DFT results

| formula | case | method | result |
|---|---|---|---|
| gas-phase formation of SnCl3I and AlClI2 from SnCl4 and AlI3 via ligand exchange | - | ωB97X-D3(BJ) | Sn-I distance (new bond in the first product) 2.59 Å; Sn-I Mayer bond order (new bond in the first product) 1.11; Hirshfeld charge on the Sn in the first product 0.49 e |
| gaseous SnI4 | name: tin tetraiodide | ωB97X-D3(BJ) | Sn-I distance (center to ligand) 2.615 Å; smallest I-Sn-I angle 109 degrees; largest I-Sn-I angle 110 degrees |